r²SCAN gives Cd(Si) in β-Si3N4 (P63/m) (charge -2) a Cd self-force constant along the softest principal axis of 14.6 eV/Å², an intermediate principal value of the onsite force-constant tensor Φ_ii of the cadmium atom of 17.2 eV/Å² and a largest eigenvalue of the on-site force-constant matrix of Cd of 22.0 eV/Å².